DFT-r2SCAN run on Pt₃IrSi₂ (space group Pmmm), (110)-oriented surface finished: surface energy = 1.85 J/m²
DFT-r2SCAN run on BiLiO₃ (space group Pnna), (103)-oriented surface finished: surface energy = 0.96 J/m²
DFT-r2SCAN run on Mg5Zr2Rh3 (space group P4/mmm), (001) surface finished: surface energy = 0.72 J/m²
DFT-r2SCAN run on spinel Cr₂MgO₄, (100)-oriented surface finished: surface energy = 1.61 J/m²
DFT-r2SCAN run on Hf₁₃Lu₃AsTe₃₁ (space group P3m1), (0001)-oriented surface finished: surface energy = 0.05 J/m²
DFT-r2SCAN run on Ga₂Pd₂Ca (space group I4/mmm), (001)-oriented surface finished: surface energy = 1.03 J/m²
vdW-DF3-opt2 run on Sn3Ta2S4 (space group R-3m), (0001) surface finished: surface energy = 0.45 J/m²
DFT-r2SCAN run on Ce2Os3Si (space group R-3m), (01-12) surface finished: surface energy = 1.60 J/m²